{"compound": "BeTe", "space_group": "No. 216", "method": "derived from HSE06 and from an estimate of the branch point (r²SCAN)", "shifted charge neutrality level (CNL) above the VBM [eV]": 1.035}
{"compound": "bilayer with MoSeTe on top of HfSSe", "method": "r²SCAN+rVV10 with HSE06 band edges", "remark": "unreliable, as it has next to no gap", "conduction band offset (top layer relative to the bottom layer) [eV]": 1.29}
{"compound": "ML α-In2Se3 (tetrahedral In down) supported on Ni(100)", "method": "r²SCAN+rVV10", "remark": "the sheet didn't stay whole", "ideal work of separation (unrelaxed) [J/m2]": 3.79, "interfacial spacing [Å]": 1.73, "contact work function [eV]": 5.09, "vacuum-level shift ΔE_vac upon sheet adsorption [eV]": 0.221}
{"compound": "F-43m AlAs(100) on P42/mnm TiO2(100)", "method": "r²SCAN+rVV10 with HSE06 band edges", "valence band offset (film relative to the substrate) [eV]": 2.79, "conduction band offset (film relative to the substrate) [eV]": 1.39}
{"compound": "Cs2S(001) [Pnma]/Si(111) [Fd-3m] interface, fit 3", "method": "r²SCAN+rVV10", "smallest cross-interface atomic separation [Å]": 2.16}
{"compound": "NdS(100) [Fm-3m]/Pt(100) [Fm-3m] interface", "method": "r²SCAN+rVV10", "W_sep [J/m2]": 3.62, "smallest cross-interface atomic separation [Å]": 3.00, "work function of the film minus that of the substrate [eV]": -3.22}
{"compound": "Ag(001)/baddeleyite-type HfO2(111)", "method": "r²SCAN+rVV10 with HSE06 band edges", "n-type Schottky barrier height [eV]": 1.63}
{"compound": "TiTc(110) [Pm-3m]/InAs(110) [F-43m] stack", "method": "r²SCAN+rVV10 with HSE06 band edges", "remark": "this method failed a lab check: a barrier's change between two metals on one substrate", "n-type Schottky barrier height [eV]": -0.634, "p-type Schottky barrier height [eV]": 0.925}
{"compound": "InSe(0001) [P6_3/mmc]/BaTiO3(100) [P4mm] junction", "method": "r²SCAN+rVV10 with HSE06 band edges", "valence band offset (film relative to the substrate) [eV]": 1.56, "conduction band offset (film relative to the substrate) [eV]": -0.604}
{"compound": "InP/In0.5625Al0.4375As on In0.5625Al0.4375As(001)", "method": "HSE06 with spin–orbit coupling", "conduction band offset (second layer relative to the first layer) [eV]": 0.138, "valence band offset (first layer relative to the second layer) [eV]": -0.206, "calculated band gap of the first layer [eV]": 1.35, "calculated band gap of the second layer [eV]": 1.29}
{"compound": "I4/mmm Ba3In2O6(001) on P-4m2 AlInP2(100) [zincblende (110)], fit 3", "method": "r²SCAN+rVV10", "W_sep [J/m2]": 0.994, "smallest cross-interface atomic separation [Å]": 1.79, "interfacial dipole [eV]": -2.85}
{"compound": "Ti2N(110) [P4_2/mnm]/SrAl4O7(110) [C2/c] interface, fit 2", "method": "r²SCAN+rVV10", "smallest cross-interface atomic separation [Å]": 1.92}
{"compound": "Ag3Sn(100) [Pmmn]/RbTbSe2(10-14) [R-3m] interface", "method": "r²SCAN+rVV10", "remark": "this method failed a lab check: work of separation", "W_sep [J/m2]": 0.580}
{"compound": "P4mm PbTiO3(100) on F-43m CdSe(110)", "method": "r²SCAN+rVV10 with HSE06 band edges", "valence band offset (film relative to the substrate) [eV]": -1.01, "conduction band offset (film relative to the substrate) [eV]": 0.462}
{"compound": "AlGaAs (18.75% Al)/AlGaAs (81.25% Al) heterojunction on GaAs(001)", "method": "HSE06 with spin–orbit coupling", "conduction band offset (second layer relative to the first layer) [eV]": 0.0670, "valence band offset (first layer relative to the second layer) [eV]": 0.366, "calculated band gap of the first layer [eV]": 1.53, "calculated band gap of the second layer [eV]": 1.97}
{"compound": "Fm-3m Ac(100) on Pnnm RuP2(101)", "method": "r²SCAN+rVV10", "remark": "this method failed a lab check: work of separation", "W_sep [J/m2]": 2.83}
{"compound": "Fm-3m Ag(110) on Pnma SrY2O4(001)", "method": "r²SCAN+rVV10", "smallest cross-interface atomic separation [Å]": 2.22, "interfacial dipole [eV]": 1.04}
{"compound": "Ga4SbAs3", "space_group": "No. 215", "system": "face: (1 1 0)", "method": "r²SCAN+rVV10", "surface energy γ of the (110) face with its energetically favored termination [J/m2]": 0.73}
{"compound": "InGaAs (37.5% In)/InGaP (37.5% In) heterojunction on GaAs(110)", "method": "HSE06 with spin–orbit coupling", "conduction band offset (second layer relative to the first layer) [eV]": 0.437, "valence band offset (first layer relative to the second layer) [eV]": 0.627, "calculated band gap of the first layer [eV]": 0.871, "calculated band gap of the second layer [eV]": 1.93}
{"compound": "bilayer with MgI2 on top of phosphorene", "method": "HSE06 with r²SCAN's spin-orbit shift", "calculated band gap of the bottom layer [eV]": 1.55, "calculated band gap of the top layer [eV]": 4.25}
{"compound": "Fe(110)/Sc2O3(110)", "method": "r²SCAN+rVV10 with HSE06 band edges", "n-type Schottky barrier height [eV]": 1.98}
{"compound": "Nb2GaC(0001) [P6_3/mmc]/SrZrO3(001) [Pnma] stack", "method": "r²SCAN+rVV10 with HSE06 band edges", "remark": "this method failed a lab check: a barrier's change between two metals on one substrate", "n-type Schottky barrier height [eV]": 0.714, "p-type Schottky barrier height [eV]": 4.59}
{"compound": "In/BP(001) Schottky junction", "method": "r²SCAN with HSE06 band edges", "remark": "this method failed a lab check: a barrier's change between two contacts on one III–V crystal; this method failed a lab check: a barrier's change between two nitrides or other such compounds on Si or Ge", "n-type Schottky barrier height [eV]": 1.06, "p-type Schottky barrier height [eV]": 0.888}
{"compound": "Y3Ge4(001) [Cmcm]/Bi2O2Te(101) [I4/mmm] stack", "method": "r²SCAN+rVV10 with HSE06 band edges", "remark": "this method failed a lab check: a barrier's change between two metals on one substrate", "p-type Schottky barrier height [eV]": 0.573}